DFT results

With DFT-PBEsol, we obtain for Ba substituting for Na in Rb2Na2ThO4 (space group C2/m) (1 in 6) a substitution energy E_sub of -0.56 eV.

With PET-OMat-S+D3(BJ) (machine-learned potential), we obtain for V substituting for Ti (site 2 of 2) in TiSiC2 (space group R3m) (1 in 8) a substitution energy E_sub of 0.30 eV.

Calculations on Cu_Co in Pb3CoZr5 (space group P6_3/mcm, #193) (on 1 of 4 sublattice sites) with DFT-HSE06 yield a substitution energy E_sub of -0.35 eV.

Calculations on N_O (site 1 of 2) in ScGe2TaO8 (space group I-4m2, #119) (on 1 of 32 sublattice sites) with DFT-r2SCAN yield a substitution energy E_sub of 4.90 eV.

With DFT-r2SCAN, we obtain for Ta_V in scandium vanadate (ScVO4) (space group Cmcm, #63) (on 1 of 6 sublattice sites) a substitution energy E_sub of -0.95 eV.

Calculations on Cl_P in chalcopyrite cadmium germanium phosphide (space group I-42d, #122) (on 1 of 16 sublattice sites) with DFT-r2SCAN yield a substitution energy E_sub of 0.25 eV.

Calculations on Sn_Ti (site 4 of 4) in Ti5Zr2HfN4 (space group Pmm2, #25) (on 1 of 15 sublattice sites) with r2SCAN+SOC yield a substitution energy E_sub of 3.47 eV.

Calculations on Ge_P (next to 4 Ga) in Ga4In2P5As (space group R3, #146) (on 1 of 10 sublattice sites) with DFT-HSE06 (remark: doubtful: it includes the strain energy of another functional's geometry) yield a substitution energy E_sub of 1.61 eV.

Calculations on Sn_In in InRh3Mg2 (space group P4/mmm, #123) (on 1 of 4 sublattice sites) with DFT-HSE06 (remark: doubtful: it includes the strain energy of another functional's geometry) yield a substitution energy E_sub of -0.57 eV.

With DFT-PBEsol, we obtain for Hg substituting for Cu in stannite Cu2CdSnS4 (space group I-42m) (1 in 8) a substitution energy E_sub of 1.08 eV.

Calculations on Mn_Ru (5-fold site) in Ru2LaSb2 (space group Cmme, #67) (on 1 of 12 sublattice sites) with DFT-r2SCAN yield a substitution energy E_sub of 0.41 eV.

With rMS-RPBEl, we obtain for W substituting for Nb in BiNbO4 (space group C2/c) (1 in 4) (remark: doubtful: it includes the strain energy of another functional's geometry) a substitution energy E_sub of 3.30 eV.

With DFT-HSE06, we obtain for Si_Ga (3-fold site) in SnGa5Ba5 (space group P-6m2, #187) (on 1 of 20 sublattice sites) (remark: doubtful: it includes the strain energy of another functional's geometry) a substitution energy E_sub of 0.31 eV.

With rVV10, we obtain for Se_S in Ag2AuS2 (space group I4/mmm, #139) (on 1 of 10 sublattice sites) a substitution energy E_sub of 0.26 eV.

Calculations on Na_Al in chalcopyrite silver aluminium sulfide (on 1 of 8 sublattice sites) with PET-OMat-S+D3(BJ) (machine-learned potential) yield a substitution energy E_sub of 2.86 eV.

With r2SCAN+rVV10, we obtain for B substituting for Zn in InGaZnO4 (space group R3m) (1 in 4) a substitution energy E_sub of 0.19 eV.

Calculations on Al_Zn (site 4 of 7) in Zn7CdS8 (space group Pm, #6) (on 1 of 14 sublattice sites) with DFT-PBEsol yield a substitution energy E_sub of 1.01 eV.

With DFT-r2SCAN, we obtain for Zr_Hf (site 2 of 3) in Al2TaHf3C2 (space group P3m1, #156) (on 1 of 12 sublattice sites) a substitution energy E_sub of 0.08 eV.

With DFT-PBEsol, we obtain for Co substituting for Al in 2H-CuAlO2 (space group P63/mmc) (1 in 8) a substitution energy E_sub of 4.75 eV.

Calculations on Ge_P in GaCsP (space group Immm, #71) (on 1 of 10 sublattice sites) with DFT-r2SCAN yield a substitution energy E_sub of 1.40 eV.

Calculations on Mg substituting for Ti in TiCoNi2Al4 (space group P4/mmm) (1 in 4) with optB88-vdW (remark: doubtful: it includes the strain energy of another functional's geometry) yield a substitution energy E_sub of 1.11 eV.

Calculations on Co_Ru (14-fold site) in Ru6GeSi5 (space group Pmmm, #47) (on 1 of 12 sublattice sites) with DFT-PBEsol yield a substitution energy E_sub of 0.78 eV.

With BEEF-vdW, we obtain for a substitutional vanadium impurity at the Ti site in TiZr2GeO8 (space group C222, #21) (on 1 of 4 sublattice sites) (remark: doubtful: it includes the strain energy of another functional's geometry) a substitution energy E_sub of 2.45 eV.

Calculations on Cl_S (site 1 of 2) in PtSnS2Te2 (space group P3m1, #156) (on 1 of 8 sublattice sites) with HSE06+D3(BJ) yield a substitution energy E_sub of 0.08 eV.